Calculated properties

When Na_{Hf} in Hf2Ti2Al3 (space group Cmmm, orthorhombic) (1 out of 8) is calculated with DFT-r2SCAN, the energy of substitution is 3.10 eV.
When Fe_{Pt} (next to 5 Se and 1 Te) in ordered TiPtSe3.5Te0.5 (space group Pm, monoclinic) (1 out of 4) is calculated with rVV10, the energy of substitution is 0.53 eV.
We ran DFT-r2SCAN on Hf_{V} (next to 3 Ge and 7 Si) in ordered VMoGe1.5Si2.5 (space group Amm2, orthorhombic) (1 out of 6) and found that its energy of substitution is 0.45 eV.
We ran PBEsol+D3(BJ) on H_{O} (site 1 of 4) in Sr3Sn2O7 (space group Cmcm, orthorhombic) (1 out of 28) (remark: doubtful: it includes the strain energy of another functional's geometry) and found that its energy of substitution is 4.29 eV.
We ran DFT-r2SCAN on Cu_{Ni} in CaNiN (space group P4_2/mmc, tetragonal) (1 out of 8) and found that its energy of substitution is 0.43 eV.
We ran SevenNet-0 (machine-learned potential) on Nb_{Hf} (6-fold site) in Ca4Hf4O11 (space group Pm, monoclinic) (1 out of 8) and found that its energy of substitution is 3.34 eV.
We ran DFT-r2SCAN on Mo_{Ir} in A15 Cr3Ir (1 out of 8) and found that its energy of substitution is 0.92 eV.
We ran r2SCAN+rVV10 on Pb_{Ga} in Sr3Ga3Si2SbO14 (space group P321, trigonal) (1 out of 6) and found that its energy of substitution is 4.45 eV.
When Ti_{Ag} in AgAlS2 (space group P3m1, trigonal) (1 out of 9) is calculated with DFT-HSE06, the energy of substitution is 0.06 eV.
When Ga_{Cd} (site 2 of 2) in MgCd2Te3 (space group Cc, monoclinic) (1 out of 12) is calculated with AM05 (remark: doubtful: it includes the strain energy of another functional's geometry), the energy of substitution is 0.83 eV.
We ran DFT-PBEsol on La substituting for Nb in A15 Nb3Sn (space group Pm-3n) (1 in 24) and found that its energy of substitution is 1.76 eV.
When Li_{Sb} in famatinite (Cu3SbS4) (1 out of 4) is calculated with DFT-HSE06, the energy of substitution is 1.62 eV.
When Cd_{Ag} in AgHg2AlS4 (space group I-42m, tetragonal) (1 out of 5) is calculated with DFT-r2SCAN, the energy of substitution is -0.20 eV.
When Ir_{Ga} in InGaZnO4 (space group R3m, rhombohedral) (1 out of 4) is calculated with DFT-r2SCAN, the energy of substitution is 6.01 eV.
We ran DFT-PBEsol on La_{Mo} in MoP (space group P3m1, trigonal) (1 out of 18) (remark: doubtful) and found that its energy of substitution is 2.65 eV.
We ran DFT (LDA) on Sn_{Al} (site 1 of 3) in GaAl5As4Sb2 (space group P2, monoclinic) (1 out of 10) and found that its energy of substitution is 1.38 eV.